Calculated properties

## Pb<sub>4</sub>Se<sub>3</sub>Te in Pm-3m
PET-MAD-S 1.6 (machine-learned potential) results
energy of mixing from PbSe and PbTe in the Fm-3m structure: 29.81 meV/atom

## Pb<sub>4</sub>SeTe<sub>3</sub> in Pm-3m
GFN1-xTB (tight binding) results
remark: doubtful: the cell and its end members may not have kept one structure
energy of mixing from PbSe and PbTe in the Fm-3m structure: 26.64 meV/atom